Within hybrid DFT (HSE06), F at the O position neighboring Mg at the Hf position in monoclinic HfO2 (charge 0, spin 1/2, on the O site with 3 Hf at a mean 2.08 Å, about C1 symmetry, nucleus: Mg with 1 F at 2.07 Å and 6 O at 2.13 to 2.40 Å, part of the defect, 2.17 Å from the atom with the most spin) (remark: this charge is never the stable one; the isotropic part lacks core polarization) is found to have an isotropic HFCC of magnesium-25 of 2.11 MHz and a b(²⁵Mg) = (A∥ − a)/2 of -0.27 MHz.
Within harmonic transition-state theory on r²SCAN+rVV10//rev-vdW-DF2, the reaction MoOCl3* → MoOCl2* + Cl* on Mo(110) precovered with 10.7 Si per nm² (1.12 nm² cell) (remark: the same calculation in rev-vdW-DF2 missed its lab check on clean surfaces' barriers; may be too fast, as any rise to the separated fragments isn't counted) is found to have a base-10 logarithm of the reactive sticking coefficient at 300 °C of 0.0.
Within HISS, Ag on Zn's site next to a vacancy of Zn in wurtzite ZnO (space group P63mc) (net spin 2 μB at charge +1 and 1 μB at charge 0) (remark: the spin is unsure; this method missed its lab check) is found to have an ε(+/0) − Ev of 0.76 eV and an Ec − ε(+/0) of 2.70 eV.
A Cl atom (bonded to 3 Ta of the surface; one of 2 alike) of reacted BCl3 (split into BCl (on Ta) and 2 × Cl (on Ta)) on bare Ta(110) (coverage 0.81 per nm²) was studied in RPBE ΔSCF on r²SCAN+rVV10 geometries (remark: not checked against measurements; other products may be lower), where its BE(Cl 2p3/2) + Φ(adsorbate-free surface) − BE(Cl 2p3/2, Cl bonded to B in BCl3 gas) equals -2.48 eV.
Within RPBE//rev-vdW-DF2, the reaction SiH3SiH2SiH2* → SiH3SiH2* + SiH2* on Co/Si-terminated CoSi2(110) (remark: not checked against measurements; a bond is so stretched that an adsorbate may be little more than its pieces) is found to have a reaction energy at infinite separation of the adsorbed species of -0.50 eV.
F_O in a-InGaZnO4 (first shell of the O site before the defect is introduced: Zn at 1.91 Å, In at 2.16, 2.16 and 2.29 Å) was studied in HSE06 (relaxed in HSE06) (remark: a learned potential made the glass; not checked against measurements; one site in one model), where its Fermi level, counted upwards from the conduction band minimum, at which the ion takes two electrons and parts into a neutral O vacancy and a distant ion (charge +1) equals 0.68 eV.
Li at the Al position neighboring the H interstitial in AlN (charge 0, spin 1/2, about Cs symmetry, nucleus: Al with 4 N at 1.87 to 1.93 Å and 1 Li at 2.62 Å, 1.93 Å from the atom with the most spin) was studied in hybrid DFT (HSE06), where its ²⁷Al CQ equals 7.71 MHz, its nuclear quadrupole coupling asymmetry η equals 0.03, its spin density integrated over the atom's Voronoi cell equals 0.001 electrons, its Ns↑ − Ns↓ in the atom's PAW sphere equals -0.003 electrons, its integrated p spin density inside the atomic PAW sphere equals -0.004 electrons and its d contribution to the site's PAW-sphere spin magnetisation equals 0.004 electrons.
Within one-shot HSE06 on r²SCAN+rVV10 orbitals and geometries, a (100)-oriented freestanding β-Ga2O3 (C2/m) film 6 cation layers thick (hkl referred to a 12.2×3.0×5.8 Å cell, p(2×1) surface cell, clean surfaces, 2 Zn substituting Ga and 1 O vacancy per 35 Å², dopants in cation layer 2) (remark: not checked against measurements) is found to have a solution energy (taking up wurtzite ZnO and giving off β-Ga2O3) of 0.778 eV per Zn.
The Zr vacancy neighboring the H interstitial in zircon (ZrSiO4) (charge state -3, C1 symmetry) was studied in PBEsol at r²SCAN's lattice, where its bond length r(H–O) in the defect centre equals 0.994 angstrom and its H...O separation between the hydrogen of the defect and the closest acceptor it points towards equals 2.067 angstrom.
Within r²SCAN on r²SCAN+rVV10 geometries, a surface Co atom (bonded to 9 Co, and to S of the adsorbate; 0.1 Å above the adsorbate-free surface's top heavy atom; one of 2 alike) beside intact adsorbed BuSH on bare Co(0001) surface (adsorption density 1.19 nm⁻²) (remark: at best metastable, as a reacted form is lower) is found to have an initial-state Bader charge of Co (no core hole) of 0.04 e, a q_Bader(Co) with the core hole (hole charge included) of -0.04 e, a m_spin at the Co site (ground state) of 1.68 μ_B and a spin magnetic moment localised on the cobalt site with the core-level vacancy present of 0.44 μ_B.
Within DFT (r2SCAN), Bi on a lattice site neighboring C on a lattice site in Si (spin magnetic moments of 0 and 1 μB in charge states +1 and 0, respectively) (remark: such energies were too low in their lab check) is found to have a vertical emission energy for radiative electron capture at charge state +1 of 0.16 eV, a vertical electron photoionization energy of the defect in charge state 0 of 0.57 eV, an Eem for hole capture at q = 0 (vertical, if radiative) of 0.20 eV and a vertical photoionisation energy for hole release from charge state +1 of 0.61 eV.
an adlayer of atomic Cl on Al/Cu-terminated η2-CuAl(001) (axes b < c < a) (slab cell with a surface area of 1.23 nm²) was studied in optB88-vdW//rev-vdW-DF2 (remark: not checked against measurements; the surface itself rearranges), where its average formation energy per adsorbate with respect to Cl2 gas, 8.1 adsorbates/nm² equals -2.34 eV and its average formation energy per adsorbate with respect to Cl2 gas, 9.7 adsorbates/nm² equals -2.20 eV.